Ga0.625In0.375As/InP interface, pseudomorphic on InP(001)
functional: HSE06 with spin–orbit coupling
conduction band offset Ec(InP) − Ec(In0.375Ga0.625As): 0.299 eV
valence band offset Ev(In0.375Ga0.625As) − Ev(InP): 0.484 eV
calculated band gap of Ga0.625In0.375As: 0.602 eV
calculated band gap of InP: 1.38 eV

Nb2AlC(10-10)/LiF(100) interface
functional: r2SCAN+rVV10
minimum interfacial distance: 2.37 Å
interface dipole: 1.74 eV